According to GGA-PBEsol, LaY (P-6m2) (+2.4% biaxial strain in the (0001) plane) has a near-Fermi-level density of states (DOS, window half-width ≈ 0.2 eV) of 1.893 states/eV per atom, an average electron speed at the Fermi level of 2.744 10⁵ m/s and a half-trace of the in-plane stress tensor (compression negative) of 1.433 GPa.

At the GGA-PBEsol level, Hf₃WC₄ (Pm3̄m) shows a near-Fermi-level density of states (DOS, window half-width ≈ 0.2 eV) of 0.295 states/eV per atom.

According to WC, PtNiSi (F4̄3m) has a near-Fermi-level density of states (DOS, window half-width ≈ 0.2 eV) of 0.532 states/eV per atom and an average electron speed at the Fermi level of 5.494 10⁵ m/s.

According to rSCAN, PbTi₂HfO₆ (P4/mmm) has a near-Fermi-level density of states (DOS, window half-width ≈ 0.2 eV) of 0.264 states/eV per atom.

At the rev-vdW-DF2 level, Si₂SeCTe₅ (P3m1) (remark: doubtful) shows a near-Fermi-level density of states (DOS, window half-width ≈ 0.2 eV) of 0.156 states/eV per atom.

According to DFT-LDA, A15 Nb3Al (Pm-3n) (remark: doubtful: the average over energy may be far from the value at the Fermi level itself, and can even change the other way) has a near-Fermi-level density of states (DOS, window half-width ≈ 0.2 eV) of 1.603 states/eV per atom.

At the GGA-PBEsol level, Ga2O2Se (I4/mmm) shows a near-Fermi-level density of states (DOS, window half-width ≈ 0.2 eV) of 0.201 states/eV per atom.

At the GGA-PBEsol level, PtNiGeSi (P21/m) shows a near-Fermi-level density of states (DOS, window half-width ≈ 0.2 eV) of 0.355 states/eV per atom.

At the GGA-PBE level, CuGaTe2 (R3m) shows a near-Fermi-level density of states (DOS, window half-width ≈ 0.2 eV) of 0.208 states/eV per atom and an average electron speed at the Fermi level of 3.466 10⁵ m/s.

According to DFT-LDA, GeBiGaTe₄ (I4̄m2) (lattice parameters set to GeBiSbTe₄ values) has a near-Fermi-level density of states (DOS, window half-width ≈ 0.2 eV) of 0.721 states/eV per atom.

According to DFT-LDA, NiSi₂ (I4/mcm) ((001)-plane biaxial strain: +2.4%) has a near-Fermi-level density of states (DOS, window half-width ≈ 0.2 eV) of 0.349 states/eV per atom, a strain energy of 16.40 meV/atom and a half-trace of the in-plane stress tensor (compression negative) of 8.668 GPa.

According to DFT-LDA, ZrVS4 (P-6m2) (on the lattice of ZrMoS4) (remark: doubtful) has a near-Fermi-level density of states (DOS, window half-width ≈ 0.2 eV) of 0.495 states/eV per atom and an electron spin polarization in an energy window around EF of -35.06 %.

At the r²SCAN level, Pd₂GeSi (Pmn2₁) (remark: doubtful) shows a near-Fermi-level density of states (DOS, window half-width ≈ 0.2 eV) of 0.237 states/eV per atom.

According to GGA-PBEsol, Ni₂Cu₃Al₅ (P4/mmm) (+3% [001]/[100] shear strain) has a near-Fermi-level density of states (DOS, window half-width ≈ 0.2 eV) of 0.227 states/eV per atom.

According to PBE+D3(BJ), HfTe₂ (P3̄m1) ((0001)-plane biaxial strain: +2%) has a near-Fermi-level density of states (DOS, window half-width ≈ 0.2 eV) of 0.261 states/eV per atom, an average electron speed at the Fermi level of 4.451 10⁵ m/s, a strain energy of 5.952 meV/atom and a half-trace of the in-plane stress tensor (compression negative) of 1.596 GPa.

According to r²SCAN, Zr₂WVN₄ (Cm) has a near-Fermi-level density of states (DOS, window half-width ≈ 0.2 eV) of 0.391 states/eV per atom.

At the r2SCAN+SOC level, Pb₃Si₅ (Pmm2) (uniaxial [100] strain of +1%) shows a near-Fermi-level density of states (DOS, window half-width ≈ 0.2 eV) of 0.208 states/eV per atom.

At the PBE+D3(BJ) level, MoNbSe₄ (P6̄m2) ((0001)-plane biaxial strain: +1.6%) shows a near-Fermi-level density of states (DOS, window half-width ≈ 0.2 eV) of 0.476 states/eV per atom, a strain energy of 6.020 meV/atom and a half-trace of the in-plane stress tensor (compression negative) of 3.081 GPa.

At the optB88-vdW level, MnZnO₂ (Pmc2₁) (remark: doubtful) shows a near-Fermi-level density of states (DOS, window half-width ≈ 0.2 eV) of 0.054 states/eV per atom and an electron spin polarization in an energy window around EF of 74.03 %.

At the GGA-PBE level, SrCuSb (P63/mmc) (+2% uniaxial strain along [0001]) (remark: doubtful) shows a near-Fermi-level density of states (DOS, window half-width ≈ 0.2 eV) of 0.099 states/eV per atom.

According to revTPSS, Sn₅Ge₄Si (Cm) (uniaxial [010] strain of +2%) has a near-Fermi-level density of states (DOS, window half-width ≈ 0.2 eV) of 0.076 states/eV per atom, a strain energy of 2.503 meV/atom and a uniaxial stress (tension positive) of 1.438 GPa.

At the GGA-PBE level, Mg₂ZnGe (Cmcm) (remark: doubtful) shows a near-Fermi-level density of states (DOS, window half-width ≈ 0.2 eV) of 0.334 states/eV per atom.

According to PW91, Hf₂Zr₃Al (R32) has a near-Fermi-level density of states (DOS, window half-width ≈ 0.2 eV) of 0.889 states/eV per atom.

According to DFT-LDA, PbGe2C (P3m1) (at 6 GPa) has a near-Fermi-level density of states (DOS, window half-width ≈ 0.2 eV) of 0.423 states/eV per atom and an average electron speed at the Fermi level of 7.776 10⁵ m/s.